orthorhombic MgSiN<sub>2</sub>, +2.4% uniaxial strain along [100] / MACE-MPA-0 (machine-learned potential) / energy relative to the unstrained cell: 4.542 meV/atom / uniaxial stress, positive in tension: 5.648 GPa
ScGaAl2N4 (Cmmm), -0.75% uniaxial strain along [100] / DFT (PBEsol) / lowest optical phonon at the zone centre (negative if imaginary): 184.2 cm⁻¹
monoclinic In<sub>3</sub>GaAlP<sub>5</sub> (Cm), at 4 GPa / DFT (LDA) / calculated smallest direct gap: 1.240 eV
rhombohedral In<sub>2</sub>Al<sub>2</sub>P<sub>3</sub>As (R3m), +3% biaxial strain in the (0001) plane, other dimensions held / DFT (PBEsol) (remark: without LO-TO splitting) / top optical phonon: 413 cm⁻¹
tetragonal SrNiRuGe<sub>2</sub> (I-4m2) / DFT (r2SCAN) / density of states within about 0.2 eV of the Fermi level: 0.324 states/eV per atom
tetragonal Mg<sub>2</sub>Zn<sub>3</sub>S<sub>4</sub>Se (I-4m2) / PBE0 / lowest optical phonon at the zone centre (negative if imaginary): 59.78 cm⁻¹
trigonal ZnCd<sub>5</sub>O<sub>6</sub> (P31m) / DFT (r2SCAN) / volume: 15.4 Å³ per atom
trigonal Mg<sub>2</sub>LaAs<sub>2</sub> (P-3m1) / DFT (LDA) / energy of formation: -0.97 eV per atom
trigonal InPt<sub>2</sub>Te<sub>3</sub> (P-3m1) / DFT (LDA) (remark: without LO-TO splitting) / top optical phonon: 156 cm⁻¹
tetragonal InGa<sub>2</sub>AlP<sub>4</sub> (I-4) / hybrid DFT (HSE06) (remark: doubtful: it includes the strain energy of another functional's geometry) / energy of mixing from In3AlP4 and Ga3AlP4 in the I-42m structure: 8.842 meV/atom
orthorhombic Na<sub>3</sub>H<sub>2</sub>F (Immm) / hybrid DFT (HSE06) / lowest optical phonon at the zone centre (negative if imaginary): 146.0 cm⁻¹
orthorhombic LaZnSi (Pmmm) / OFR2 (remark: doubtful: it includes the strain energy of another functional's geometry) / energy of formation: -0.69 eV per atom